{"compound": "the transition state of the gas-phase protolysis WCl3F2 + HF → WCl2F3 + HCl", "system": "doublet path", "method": "ωB97X-D3(BJ)", "length of the W-Cl bond being cleaved [Å]": 2.55, "Mayer bond order (MBO) of the W–Cl bond being broken": 0.51, "length of the H-F bond being cleaved [Å]": 1.29, "Mayer bond order (MBO) of the H–F bond being broken": 0.30, "r_W–F (forming bond) [Å]": 2.06, "MBO of the forming W–F bond": 0.55}
{"compound": "WCl₃I₃ + HI → WCl₂I₄ + HCl (gas-phase protonolysis)", "method": "ωB97X-D3(BJ)", "reacting W-Cl bond length in reactant 1 [Å]": 2.28, "Mayer bond order (MBO) of the reactive W–Cl bond in the first reactant": 1.13, "atomic charge of W in the first reactant from Hirshfeld population analysis [e]": 0.42, "separation between the H and I atoms of the second reactant's reacting bond [Å]": 1.61, "H–I Mayer bond order in the second reactant (reacting bond)": 0.99}